First-principles data

When WGa8 (space group I4/mmm) is calculated with MACE-MPA-0 (machine-learned potential) (remark: without LO-TO splitting), the highest Γ-point phonon frequency is 143 cm⁻¹. We ran MACE-MPA-0 (machine-learned potential) on Hf₃TaTi₄ (space group P4/mmm) and found that its ΔHf is 0.11 eV atom⁻¹. When NbZrCoSi₂ (space group C2/m) is calculated with DFT (PBEsol), the cell volume per atom is 14.7 Å3/atom. We ran WC on Al2W5 (space group R-3m) and found that its DOS near EF (about ±0.2 eV) is 0.764 states/eV per atom.